{"formula": "ordered AlP0.75As0.25", "sg": "No. 25", "case": "V(As)^{0} defect, 32-site supercell", "xc": "rVV10", "net spin magnetisation per cell [μB]": 0.951, "max. atomic spin moment m_s [μB]": 0.043}
{"formula": "alpha-PbO2-type SnO2", "case": "Ru(Sn) defect, 1-in-8 replacement", "xc": "AM05", "net spin magnetisation per cell [μB]": 2.001}
{"formula": "PbB2Se4", "sg": "No. 97", "case": "Bi(Se) defect, 1-in-16 replacement", "xc": "r2SCAN+rVV10", "net spin magnetisation per cell [μB]": 1, "max. atomic spin moment m_s [μB]": 0.168}
{"formula": "C-type La2O3", "case": "W(La) defect (site 1 of 2), 1-in-16 replacement", "xc": "r2SCAN+rVV10", "net spin magnetisation per cell [μB]": 3}
{"formula": "Nb3In", "sg": "Pm-3n", "case": "Fe substituting for Nb, 1 in 24", "xc": "HISS", "remark": "doubtful", "net spin magnetisation per cell [μB]": 3.72}
{"formula": "RhSbSe4", "case": "As(Se) defect (next to 1 Rh and 2 Sb) in a sheet, 1-in-24 replacement", "xc": "DFT-HSE06", "remark": "doubtful", "net spin magnetisation per cell [μB]": 1}
{"formula": "NiTaO4 (nickel tantalum oxide)", "sg": "No. 109", "case": "H(i)^{0} defect, 36-site supercell", "xc": "DFT-PBEsol", "net spin magnetisation per cell [μB]": 7, "max. atomic spin moment m_s [μB]": 1.175}
{"formula": "tetragonal double perovskite Cs2AgAuCl6", "case": "Te(Cl) defect (next to 1 Ag), 1-in-24 replacement", "xc": "DFT-r2SCAN", "net spin magnetisation per cell [μB]": 1, "max. atomic spin moment m_s [μB]": 0.591}
{"formula": "α-AgGaO2", "sg": "No. 166", "case": "W(Ga) defect, 1-in-7 replacement", "xc": "GAM", "remark": "doubtful", "net spin magnetisation per cell [μB]": 0.002, "max. atomic spin moment m_s [μB]": 0.000}
{"formula": "Hg4SSe3", "sg": "Pmn21", "case": "As substituting for Se (site 1 of 2), 1 in 12", "xc": "DFT-r2SCAN", "remark": "doubtful", "net spin magnetisation per cell [μB]": 0.500, "max. atomic spin moment m_s [μB]": 0.089}
{"formula": "Rb3PdF5 (rubidium palladium fluoride)", "sg": "No. 127", "case": "O(F) defect (next to 4 Rb), 1-in-20 replacement", "xc": "DFT-r2SCAN", "net spin magnetisation per cell [μB]": 1, "max. atomic spin moment m_s [μB]": 0.968}
{"formula": "ordered Ga0.4Al0.6N", "sg": "No. 44", "case": "Cd(Al) defect (site 2 of 2), 1-in-15 replacement", "xc": "DFT (LDA)", "net spin magnetisation per cell [μB]": 0.936, "max. atomic spin moment m_s [μB]": 0.171}
{"formula": "argyrodite Li6PO5Cl", "case": "Cl(i)^{0} defect, 52-site supercell", "xc": "DFT-PBEsol", "net spin magnetisation per cell [μB]": 1, "max. atomic spin moment m_s [μB]": 0.376}
{"formula": "CuZn2P2O8", "sg": "No. 2", "case": "Hg(Zn) defect, 1-in-4 replacement", "xc": "PBEsol+U", "net spin magnetisation per cell [μB]": 1.999, "max. atomic spin moment m_s [μB]": 0.683}
{"formula": "ZrCo4Au", "sg": "F-43m", "case": "neutral Au vacancy, 24-atom cell", "xc": "DFT-r2SCAN", "remark": "doubtful", "net spin magnetisation per cell [μB]": 23.67}
{"formula": "Ni2B2ClF9", "sg": "No. 1", "case": "middle pair", "xc": "DFT-r2SCAN", "remark": "not the ground state", "net spin magnetisation per cell [μB]": 8, "max. atomic spin moment m_s [μB]": 1.776, "pair binding energy (negative = bound) [eV]": -0.216}
{"formula": "Fe-Ga compound FeGa3", "sg": "No. 136", "case": "Au(Ga) defect (2-fold site), doped with 8.33% gold", "xc": "DFT-r2SCAN", "remark": "doubtful", "net spin magnetisation per cell [μB]": 1.998, "max. atomic spin moment m_s [μB]": 1.693}
{"formula": "MgIn2O4", "sg": "Imma", "case": "Cd substituting for In (6-fold site), 1 in 8", "xc": "OFR2", "net spin magnetisation per cell [μB]": 0.999, "max. atomic spin moment m_s [μB]": 0.158}
{"formula": "ordered Ba0.5Sr0.5RuO3", "sg": "No. 121", "case": "Nb(Ru) defect, 1-in-6 replacement", "xc": "DFT-HSE06", "net spin magnetisation per cell [μB]": 9, "max. atomic spin moment m_s [μB]": 1.240}
{"formula": "NpSbTe", "sg": "No. 129", "case": "V(Np)^{0} defect, 24-site supercell", "xc": "DFT-HSE06", "remark": "doubtful", "net spin magnetisation per cell [μB]": 26.32}
{"formula": "Ga3AlN3P", "sg": "No. 6", "case": "Zn(Ga) defect (site 1 of 3), 1-in-12 replacement", "xc": "MS-B86bl", "remark": "doubtful", "net spin magnetisation per cell [μB]": 0.259, "max. atomic spin moment m_s [μB]": 0.031}
{"formula": "quartz (SiO2)", "sg": "No. 154", "case": "Na(Si) defect, doped with 16.7% sodium", "xc": "DFT-r2SCAN", "remark": "doubtful: the cell's symmetry or starting geometry may have kept it from a lower structure", "net spin magnetisation per cell [μB]": 3, "max. atomic spin moment m_s [μB]": 0.638}
{"formula": "ordered AlP0.4As0.4Sb0.2", "sg": "No. 8", "case": "Sn(Al) defect (next to 1 As and 3 P), 1-in-15 replacement", "xc": "DFT-r2SCAN", "remark": "doubtful", "net spin magnetisation per cell [μB]": 0.251, "max. atomic spin moment m_s [μB]": 0.043}
{"formula": "BaHBr2", "sg": "No. 10", "case": "Eu(Ba) defect (10-fold site), 1-in-8 replacement", "xc": "DFT-PBEsol", "net spin magnetisation per cell [μB]": 7, "max. atomic spin moment m_s [μB]": 6.947}